Computed values

When C on O's site in HfO2 in Pca21 (on the O site with 3 Hf neighbours at a mean 2.10 Å, net spin 0 μB at charge 0 and 1 μB at charge -1, in a metastable form at charge -1) is calculated with HSE06 (remark: a lower electronic state was found; one vibration describes it poorly; from an extrapolated curve; such values missed their lab check), the electron–phonon coupling strength (Huang–Rhys factor) in charge state -1, from the geometry of charge state 0 is 96.
When initially bare tetragonal SrTiO3(001), TiO2-ended, after replacing 9.9 O per nm² by S (1.21 nm² cell) is calculated with r2SCAN+rVV10 (remark: a rebuilt layer, which a real surface needn't reach), the mean net atomic charge (Bader) before modification, surface Ti that gains 1 added S neighbors is 2.32 e, the final-state mean Bader charge of surface titanium bonded to 1 added S is 2.25 e, the initial mean bond distance to back-bonded O neighbours, intact bonds, for surface Ti that takes up 1 added S is 1.961 Å and the mean bond distance from surface Ti carrying 1 added S to its back-bonded O neighbours, intact bonds, after modification is 1.970 Å.
When gaseous MgCp(SiMe3) (name: (cyclopentadienyl)(trimethylsilyl)magnesium) is calculated with B2GP-PLYP-D3(BJ)//ωB97X-D3(BJ) (remark: not checked against measurements), the VIE is 7.86 eV and the adiabatic ionization potential is 7.17 eV.
We ran RPBE on r2SCAN geometries on Au diffusion by exchange with a vacancy in NbSi2 in P6_222 (substituting for Nb, as a complex with a vacant Nb site) (remark: not checked against measurements; an upper bound; activation energies built on it missed their lab check) and found that its activation energy for migration in the [001] direction is 4.82 eV, its upper limit on the migration energy for diffusion in all three dimensions is 5.16 eV and its energy of the highest solute–vacancy exchange transition state above the lowest-energy solute–vacancy pair is 1.06 eV.
When monoclinic (P21/c) Hf0.5Zr0.5O2 with Ce on 12.5% of the cation sites (clamped to the polar phase's (001) plane at -2% biaxial strain, in its own lowest orientation, one quasi-random Hf14Zr14Ce4O64 cell) is calculated with HSE06 on r2SCAN+rVV10 geometries (remark: not checked against measurements; the monoclinic phase is strongly distorted), the relative energy with respect to the ferroelectric Pca2_1 film is -32.1 meV per formula unit.
When a Cl atom (bonded to B; accepting 2 H bonds from N; one of 3 alike) of intact adsorbed BCl3 on β-Si3N4(10-10) (4.5 NH2/nm², 4.5 NH/nm²) (adsorbed at an areal density of 0.76/nm²) is calculated with HSE06 ΔSCF on r2SCAN+rVV10 geometries (remark: its lab check passed, but had no case like this), the Cl 2p3/2 BE (vs. E_vac of the adsorbate-free surface, one-point calibration to experiment) is 203.61 eV.
When an O vacancy near the interface of amorphous HfO2 on amorphous Al2O3 (5.0 Å into the amorphous Al2O3 from interface 1) is calculated with r2SCAN (remark: one site in one model; shallow levels aren't counted; includes a wider rearrangement of the stack; a lower state of another sort isn't counted; a lower structure may be missing), the thermodynamically stable charge state with EF at the valence band maximum of amorphous HfO2 is 2 e and the stable charge state with the Fermi level at the conduction band minimum of a-HfO2 is 0.00 e.
We ran r2SCAN on an Co atom dissolved interstitially in amorphous TeO2 (in charge state +2, mean value across supercells) (remark: a learned potential made the glass) and found that its atoms-in-molecules charge of Co at the migration TS is 1.33 e, its net spin moment at the transition state of migration is 3 Bohr magnetons, its minimum Co–neighbour separation at the saddle point of the migration path is 1.89 Å and its strain energy of the amorphous host at the migration saddle point is 3.04 eV.
When the H interstitial in zinc-blende AsB (charge -1, C3v symmetry, local vibrational mode: the 3rd highest of 4, mostly of atoms other than the defect's H, 2-fold degenerate) is calculated with PBEsol at r2SCAN's lattice (remark: may lie within the host's longitudinal optical band), the harmonic vibrational frequency (64-site supercell, single k-point) is 719 cm^-1.
When a Ru atom occupying a Ga lattice site in AlAs8Ga7 in F-43m (chemically ordered alloy, 4a site, 4 As neighbors, mean bond length 2.46 Å) is calculated with DD-RSH-CAM (remark: a charge may not be stable), the lowest stable net charge is -2 e.
We ran r2SCAN on an In atom (with a share of the trapped electrons; neighbours O at 2.08, 2.16, 2.24 and 2.33 Å; nearest metal In at 2.91 Å; 1.9 Å from the defect) at an O vacancy with one H 2.5 Å away (charge -1; as H on metal; the missing O was bonded to 2 In, 1 Ga and 1 Zn; the metals nearest to the vacant site are In at 1.8 Å, In at 1.9 Å, Ga at 2.3 Å, Zn at 2.5 Å and Zn at 3.7 Å) in amorphous In-Ga-Zn oxide (In:Ga:Zn = 1:3:2) (remark: not checked against measurements; a learned potential made the glass; metals trap two of the electrons, and in HSE06 such forms are almost never as stable as charge +1; without the cell's charged background, about 0.2 eV higher per unit of positive charge; with the core hole its sign may differ) and found that its In 1s XPS binding energy shift (initial-state approximation) referenced to the mean of all In sites in the defect-free film is 0.16 eV and its initial-state In 1s core-level binding energy shift relative to the same atom in the defect-free structure is 0.27 eV.
When the band of the O-H stretch of hydrogen-bonded OH bonded to Si (2 modes per cell) at the reacting site before the step B-O-H* + HfCl4 → B-O-HfCl3* + HCl (earlier: BCl3 binds at O-H and loses Cl as HCl, then H2O replaces the grafted group's Cl with OH, releasing HCl (twice)) on α-cristobalite SiO2(101) slab bearing 4.9 single silanols (≡Si-OH) per square nanometer of surface (cell area 1.6 nm²) is calculated with r2SCAN+rVV10 (remark: such values missed their lab check in r2SCAN+rVV10), the intensity-weighted harmonic frequency ΣI_iω_i/ΣI_i is 3577 cm^-1 and the ν̃_harm with H replaced by ²H is 2609 cm^-1.